DFT results

nickel silicide (Ni5Si11) [No. 229], no spin | DFT-r2SCAN | E_form -0.3 eV/atom
Sc4B3Bi [No. 65] | DFT-r2SCAN | volumetric mass density 4.92 g/cc | E_hull (compound itself excluded from the hull) 380 meV per atom | atomisation energy per atom 5.00 eV/atom | density of states at the Fermi level 0.51 per eV per atom
zinc gallium selenide (ZnGaSe2) [No. 164] | r²SCAN+rVV10 | magnetization M 0.0 μB/atom
intermetallic Cr2SnBi4 [No. 2] | r²SCAN+rVV10 | V/N 28 Å^3/atom